Crystal & System & Method & Remark & Result \\
\hline
Mo (110), bare & reaction Mo(PhEt)2 → Mo(PhEt)* + PhEt* (Mo(PhEt)2 = bis(ethylbenzene)molybdenum) at a full inhibitor layer of butylphosphonic acid (bound by BuPO3H2 → PC4H10O3* + ½ H2; 5.9 per nm²), less one molecule per cell,, 1.54 nm² of surface per supercell & rev-vdW-DF2//r2SCAN+rVV10 & not checked against measurements; a structure isn't fully relaxed; a surface atom is drawn up, over an unknown barrier; from a constrained structure, not a true saddle; its electronic state is in doubt; the inhibitors move aside, over an unknown barrier; the reference layer relaxed to a lower form & energy of the transition state with respect to the separated reactants 8.57 eV; barrier height measured from the adsorbed state 9.02 eV; inhibitor-induced shift in transition-state energy (inhibited minus uninhibited surface, each at its best site) 11.47 eV \\
amorphous SiOCN (hydrogen content 11 at.%, cell composition Si40O40N18C10H14) & reaction Si-O + HF → Si-F + H-O of one molecule with one Si-O bond, at one 1.65 Å bond picked for a low transition state, with the attacked Si bonded to 1 O, 2 N and 1 C, and the leaving O to 2 Si at an angle of 121° to the bond & PBE0-D3(BJ) on r2SCAN+rVV10 geometries & barely checked against measurements; the glass is a bond-switching model; probably about 0.2 eV too low, to judge by coupled cluster on molecules; the highest of 2 saddles & transition-state energy relative to the gas-phase molecule and pristine glass 0.25 eV; Ea (from the molecule's lowest state next to the bond) 0.82 eV \\
methylated amorphous SiO2 as a model for SiOCH, with 2.8 Si–CH3 nm⁻² and 1.4 OH nm⁻² & reaction O-H* + benzaldehyde → O-(benzaldehyde·H)*, 1.45 nm² of surface per supercell & rev-vdW-DF2//r2SCAN+rVV10 & r2SCAN+rVV10 missed its lab check on barriers; one patch of a glass that a learned potential made; the slab may have a lower form & energy of the transition state with respect to the separated reactants 0.67 eV \\
Ru (0001), bare & reaction [C5H14NSi]* + Hf(OtBu)4 → OtBu* + [C5H14NSi]Hf(OtBu)3* (Hf(OtBu)4 = tetrakis(tert-butoxo)hafnium) at a full inhibitor layer of (dimethylamino)trimethylsilane (bound by SiMe3(NMe2) → SiC5H14N* + ½ H2; 1.9 per nm²), 1.57 nm² of surface per supercell & r2SCAN+rVV10 & not checked against measurements; a structure isn't fully relaxed; from a constrained structure, not a true saddle & energy of the transition state with respect to the separated reactants 2.22 eV; barrier height measured from the adsorbed state 2.68 eV \\